First-principles data

Q: What does DFT-HSE06 give for a Ru substitutional on Ge in tetragonal MgGeAs2 in I-42d (1 in 8)?
A: The calculated largest eigenvalue gap in the neighborhood of the Fermi level is 1.115 eV and the calculated E_gap (HOMO-LUMO) is 1.115 eV.

Q: What does DFT (LDA) give for monoclinic In2BiSe in C2/m?
A: The calculated energy band gap is 0.00 eV.